DFT results

DFT (PBEsol) predicts that Ga substituting for Ge (next to 1 Ge and 3 Si) in SnGeSi4 (P3m1) (1 in 6) has a substitution energy of -0.1 eV.
DFT (PBEsol) gives silicon replacing indium in CaInB<sub>2</sub>O<sub>6</sub> (R-3) (1 in every 4 substituted) a substitution energy of -4.3 eV.
DFT (PBEsol) gives Br substituting for O in Ag3NO3Se (R3c) (1 in 12) a substitution energy of 0.8 eV.
DFT (r2SCAN) gives lutetium replacing barium in BaLaSi<sub>2</sub> (P2<sub>1</sub>/m) (1 in every 8 substituted) a substitution energy of 0.6 eV.
TM gives molybdenum replacing lead in B1 PbSe (1 in every 16 substituted) (remark: doubtful: it includes the strain energy of another functional's geometry) a substitution energy of 2.4 eV.
DFT (r2SCAN) gives lithium replacing copper in Ag<sub>5</sub>Cu (P-3m1) (1 in every 4 substituted) a substitution energy of -0.7 eV.
DFT (PBEsol) gives Zn substituting for Ta in β-TaNO (P21/c) (1 in 8) a substitution energy of 7.9 eV.
r2SCAN+D3(BJ)+SOC gives Zn substituting for In in Sr2MgIn2 (P4/mbm) (1 in 12) (remark: doubtful: it includes the strain energy of another functional's geometry) a substitution energy of 0.8 eV.
DFT (PBEsol) gives indium replacing yttrium in LaYSeS (R3m) (1 in every 7 substituted) a substitution energy of 3.4 eV.
hybrid DFT (HSE06) predicts that sodium replacing strontium in SrCa<sub>2</sub>ZnN (Pmmm) (1 in every 6 substituted) has a substitution energy of 1.0 eV.
DFT (r2SCAN) predicts that zirconium replacing tantalum (6-fold site) in Ta<sub>3</sub>ZnC<sub>2</sub> (P6<sub>3</sub>/mmc) (1 in every 24 substituted) has a substitution energy of -0.6 eV.
PET-OMAD-S (machine-learned potential) gives tin replacing germanium (site 2 of 5) in Ge<sub>5</sub>Si<sub>2</sub>C<sub>9</sub> (P1) (1 in every 15 substituted) a substitution energy of 1.2 eV.
PET-OMat-S (machine-learned potential) gives nickel replacing cobalt (next to 4 Al, 4 Co and 4 W) in TiWCo<sub>3</sub>Al<sub>3</sub> (P-4m2) (1 in every 12 substituted) a substitution energy of -0.1 eV.
DFT (r2SCAN) predicts that Br substituting for Te in Ga2S2Te (I41md) (1 in 6) has a substitution energy of 0.7 eV.
BEEF-vdW predicts that barium replacing calcium in SrCaAuN (P2<sub>1</sub>/m) (1 in every 8 substituted) (remark: doubtful: it includes the strain energy of another functional's geometry) has a substitution energy of 1.0 eV.
BEEF-vdW gives tin replacing gallium (site 2 of 3) in ordered In<sub>0.5</sub>Ga<sub>0.375</sub>Al<sub>0.125</sub>Sb (Cm) (1 in every 6 substituted) (remark: doubtful) a substitution energy of 0.5 eV.
hybrid DFT (HSE06) gives selenium replacing oxygen (site 4 of 4) in Ba<sub>3</sub>Sr<sub>4</sub>O<sub>7</sub> (Immm) (1 in every 14 substituted) a substitution energy of 2.2 eV.
DFT (r2SCAN) predicts that niobium replacing vanadium in VMoPtNi (Pmmm) (1 in every 8 substituted) has a substitution energy of 0.1 eV.
r2SCAN+rVV10 predicts that Y substituting for Sr in Sr3Ni4Cu4 (I-42m) (1 in 9) has a substitution energy of -0.7 eV.
hybrid DFT (HSE06) gives Se substituting for Br (site 3 of 5) in Li4CuBr5 (R3m) (1 in 15) (remark: doubtful: it includes the strain energy of another functional's geometry) a substitution energy of 1.6 eV.
DFT (LDA) predicts that bismuth replacing zirconium (site 2 of 2) in CaSc<sub>2</sub>Zr<sub>3</sub>N<sub>6</sub> (P-1) (1 in every 9 substituted) (remark: doubtful: it includes the strain energy of another functional's geometry) has a substitution energy of 6.9 eV.
SG4 predicts that germanium replacing phosphorus (site 1 of 3) in In<sub>6</sub>N<sub>2</sub>P<sub>3</sub>As (P3m1) (1 in every 9 substituted) has a substitution energy of 1.3 eV.
DFT (PBEsol) predicts that Mn substituting for Cr in NaCrSe2 (P-3m1) (1 in 9) has a substitution energy of 0.6 eV.
revTPSS predicts that molybdenum replacing titanium in ordered Hf<sub>0.5</sub>Ti<sub>0.5</sub>Mn<sub>2</sub> (F-43m) (1 in every 4 substituted) (remark: doubtful: it includes the strain energy of another functional's geometry) has a substitution energy of 0.9 eV.